DFT results

When an O atom (bonded to 1 In and 2 Ga; 3.60 Å from the defect) at interstitial H (charge -1; as a hydroxyl; nearest metals Ga at 2.3 Å, Ga at 2.5 Å, In at 2.5 Å, Ga at 2.9 Å and In at 3.0 Å) in a-In-Ga-O (cation ratio In:Ga = 1:2) is calculated with LAK on r²SCAN geometries (remark: such values missed their lab check; a learned potential made the glass; metals trap two of the electrons, and in HSE06 such forms are almost never as stable as charge +1; includes a lasting rearrangement of the glass), the ¹⁷O C_Q is 4.82 MHz. When a P vacancy with added H near the interface of pseudomorphic In<sub>0.5</sub>Ga<sub>0.5</sub>As on InP(001) (InP side of interface 1, d = 2.3 Å) is calculated with HSE (remark: one site in one model; this method missed its lab check), the isotropic In-115 hyperfine coupling constant of the atom with the largest spin density, charge state +1 is 2734.2 MHz. We ran RPBE on Bi at the Σ9 (114)[1-10] symmetric tilt grain boundary in bcc Mo (one solute atom per 0.84 nm²) (remark: only its sign in r2SCAN was checked against measurements) and found that its Rice-Wang change in work of separation per solute atom, solute at its most stable site on either fracture surface (negative if embrittling) is -2.76 eV. When Sb adatom at a close-packed Ir(100) step is calculated with r²SCAN+rVV10 (remark: this method missed its lab check on barriers), the energy barrier for adatom hops across the upper terrace is 1.093 eV, the barrier to adatom hopping along the ascending step edge, on the lower terrace side is 0.669 eV, the hopping barrier for interlayer transport down the step, measured from the upper-edge site is 1.348 eV and the E<sub>ES</sub> (hopping), descent saddle relative to terrace saddle is 0.256 eV. When a polar orthorhombic Hf<sub>0.5</sub>Zr<sub>0.5</sub>O<sub>2</sub>(111) thin film (space group Pca2_1) with iridium (111) top and bottom electrodes shorted together (6 cation planes thick, ordered alloy, fcc Ir strained to fit the film, abrupt single-domain model, polarization counted from cubic fluorite, with 1/2 H added for each outermost cation at its top interface, polarized away from the top interface, at the interface that the polarization points away from) is calculated with r²SCAN+rVV10 (remark: not checked against measurements), the 2D density of Hf(film)···Ir(electrode) close contacts is 15.5 per nm², the minimum distance between Hf in the film and Ir in the electrode is 3.10 Å, the interatomic distance averaged over Hf(film)···Ir(electrode) contacts is 3.53 Å, the 2D density of Zr(film)···Ir(electrode) close contacts is 8.8 per nm², the minimum distance between Zr in the film and Ir in the electrode is 3.26 Å and the interatomic distance averaged over Zr(film)···Ir(electrode) contacts is 3.45 Å. We ran r²SCAN molecular dynamics on one impact of a neutral 25 eV Ar atom on surface obtained by adding 8.5 F atoms per nm² to pristine Si(100) with tilted dimers in p(2×2) order (normal incidence, aim point 0.1 Å from the highest-lying Si, line–atom distances 0.78 Å (F, 1.4 Å above top) and 0.10 Å (Si, at top), 0 K slab, depth = distance below the highest host atom, negative when above) (remark: one trajectory, not a mean) and found that its kinetic energy (KE) of the bombarding particle after 93.5 fs is 0.42 eV, its kinetic energy (KE) of the bombarding particle after 178.2 fs is 0.32 eV, its kinetic energy (KE) of the bombarding particle after 262.2 fs is 0.15 eV, its kinetic energy (KE) of the bombarding particle after 387.8 fs is 0.20 eV and its kinetic energy (KE) of the bombarding particle after 471.2 fs is 0.30 eV. When Ag on Zn's site next to Na on Zn's site in wurtzite ZnO [P63mc] (charge 0, spin 1, about Cs symmetry, nucleus: O with 2 Zn at 1.95 Å, 1 Ag at 2.06 Å and 1 Na at 2.24 Å, 2.06 Å from the atom with the most spin) is calculated with HSE, the ¹⁷O A-tensor eigenvalue of smallest magnitude is 6.80 MHz, the ¹⁷O HFC principal value A<sub>ii</sub> (second largest in magnitude) is 12.3 MHz, the ¹⁷O A-tensor eigenvalue of largest magnitude is -88.4 MHz and the core-polarisation term of the isotropic ¹⁷O HFCC is 30.1 MHz. We ran r²SCAN on HSE06 geometries on the (Ti<sub>Hf</sub> + O<sub>i</sub>) complex in monoclinic hafnium oxide (charge +1, spin 1/2, about C1 symmetry, nucleus: O with 1 O at 1.36 Å and 3 Hf at 2.17 to 2.75 Å, part of the defect and with the most spin) (remark: in a test radical the isotropic part was over 25% off the all-electron value) and found that its isotropic hyperfine parameter a for ¹⁷O is -68.7 MHz and its ¹⁷O dipolar hyperfine coupling T (A∥ = a<sub>iso</sub> + 2T) is -93.0 MHz.